Simulation summary

With HSE06, we obtain for P on Si's site in HfSiO4 (I41/amd) (charge -2, spin 1/2, about C1 symmetry, nucleus: O with 1 Si at 1.66 Å and 2 Hf at 2.06 to 2.30 Å, 2.88 Å from the atom with the most spin) (remark: this charge is never the stable one) an oxygen-17 hyperfine interaction tensor eigenvalue closest to zero of -11.6 MHz, an intermediate-magnitude principal value of the ¹⁷O hyperfine tensor of -11.8 MHz, a ¹⁷O A-tensor eigenvalue of largest magnitude of -17.7 MHz and a core correction A_1c to the ¹⁷O Fermi-contact hyperfine coupling of 1.22 MHz.

Calculations on gaseous CuCp(SMe2)⁻ (doublet, in loosely held pieces, anion of: (cyclopentadienyl)(dimethyl sulfide)copper) with ωB97X-D3(BJ) yield a minimum Cu-C distance of 2.130 Å and a distance between Cu and S of 2.176 Å.

With scalar-relativistic r2SCAN, we obtain for the Mn–Ni pair (neutral atoms, isolated) (Ni → Mn (at rest), vs. E_lab, classical scattering on the repulsive part of V(r), lowest state found) (remark: not checked against measurements) a stopping cross section due to elastic nuclear collisions at 207 eV of 317 eV Å², a stopping cross section due to elastic nuclear collisions at 621 eV of 591 eV Å², a stopping cross section due to elastic nuclear collisions at 2068 eV of 1070 eV Å² and a stopping cross section due to elastic nuclear collisions at 6205 eV of 1710 eV Å².

Calculations on the reaction SiF₂I(g) → SiF₂(g) + I(g) with ωB97M-V//ωB97X-D3(BJ) (remark: not checked against measurements) yield an energy required to break the bond at T = 0 K of 0.92 eV.

With r2SCAN+rVV10, we obtain for Co (single atom) / free-standing 1L h-BN with divacancy (adsorbed state, relaxed) (remark: this method missed its lab check) an absolute out-of-plane displacement from the sheet mid-plane of 0.53 Å.

Calculations on S-doped GaAs (F-43m, 6.25% of As sites substituted, 1.4×10²¹ cm⁻³) (non-SOC calculation, ordered array of neutral impurities, host at its undoped r2SCAN lattice constants) with LAK on r2SCAN geometries (remark: not checked against measurements) yield a scattering potential of the dopant for conduction electrons (product of cell volume and r.m.s. matrix element, wave vector change 1.11 Å⁻¹, 0.41 eV from the band edge) of 52 eV Å³.

With r2SCAN on HSE06 geometries, we obtain for substitutional F on the O site adjacent to a missing In atom in cubic In₂O₃ (charge -1, spin 1/2, on the In site with 6 O at a mean 2.19 Å, about C1 symmetry, nucleus: In with 6 O at 2.11 to 2.27 Å, 2.27 Å from the atom with the most spin) (remark: this charge is never the stable one; the isotropic part lacks core polarization) a ¹¹⁵In isotropic hyperfine constant of -67.7 MHz and a ¹¹⁵In dipolar hyperfine coupling T (A∥ = A_iso + 2T) of -2.65 MHz.

Calculations on the etch step (*N)SiF3 + HF(g) + NH3(g) → *NH + NH3(g) + SiF4(g) (HF breaking the last Si-N back bond, with NH3 as the proton's relay; once the site has reacted with 2 HF; the site also has a dative bond) on β-Si3N4(0001) with 6.0 NH2 and 6.0 NH per nm² (1.50 nm² cell) with rev-vdW-DF2//r2SCAN+rVV10 (remark: r2SCAN+rVV10 missed its lab check on barriers; the reference surface relaxed to a lower form) yield an intrinsic activation energy (relative to the adsorbed reactant) of 0.78 eV, a transition-state energy relative to the separated reactants of -0.47 eV, a reverse barrier from the adsorbed products of 1.31 eV and a max_(i<j) (E_j − E_i) along the reaction path, including desorption of 1.19 eV.

Calculations on the reaction 2 NH* → NH2* + N* on Mo/N-terminated β-Mo2N(001) with rev-vdW-DF2 (remark: not checked against measurements) yield a reaction energy with each species adsorbed separately of 0.21 eV.

Calculations on the K–Hf pair (neutral atoms, isolated) (pair energy minus the sum of the isolated-atom energies, lowest state found) with scalar-relativistic ωB97M-V (remark: not checked against measurements; lacks spin-orbit coupling, which matters here) yield an interaction energy at a separation of 2.8 Å of 0.299 eV and an interaction energy at a separation of 3 Å of 0.152 eV.

With r2SCAN, we obtain for an O atom (bonded to 2 In and 2 Ga; 3.25 Å from the defect) at an O vacancy (charge +2; the missing O was bonded to 1 In, 1 Ga and 1 Zn; nearest metals In at 2.8 Å, Zn at 2.9 Å, Ga at 3.1 Å, In at 3.3 Å and Ga at 3.5 Å) in a-InGaZnO (In:Ga:Zn = 2:3:1) (remark: not checked against measurements; a learned potential made the glass; includes a lasting rearrangement of the glass; without the cell's charged background, about 0.2 eV higher per unit of positive charge; with the core hole its sign may differ) an initial-state chemical shift of the O 1s binding energy from its mean in the defect-free film of 0.23 eV and an initial-state ΔBE(O 1s) vs. the same atom without the defect of 0.03 eV.

Calculations on the reaction Mo((CH3)3CN)2(N(CH3)2)2* → Mo(CH3C(CH2)(CH3)N)((CH3)3CN)(N(CH3)2)2* + H* on Mo(110) precovered with 4.6 NH per nm² (A = 1.75 nm²) with rev-vdW-DF2 yield a stretched C-H bond length in the TS geometry (bond breaking) of 1.56 Å, an imaginary frequency of the transition state (magnitude, rigid slab) of 1072 cm-1, a net Bader charge on the adsorbate in the activated complex of -1.99 e and a ZPVE correction to the forward barrier height of -0.18 eV.